r2SCAN+D4 gives trigonal InAl2N3 (P3m1) (+2.25% biaxial (10-10) strain at constant perpendicular cell length) a calculated direct band gap of 1.205 eV. DD-r2SCANH gives trigonal Cs2LiInF6 (P-3m1) (applied [11-20]–[0001] shear of +0.75%) a calculated direct band gap of 11.22 eV. In the lab, unstrained ZnSe (zincblende, F-43m) shows a band gap of 2.67 eV. DFT-r2SCAN predicts that zinc-blende ZnSe (F-43m) (+1.5% uniaxial strain along [110]) has a calculated direct band gap of 1.806 eV. DFT-r2SCAN gives tetragonal CsNaLiTaS4 (I-4) (at a pressure of 3 GPa) a calculated direct band gap of 2.974 eV.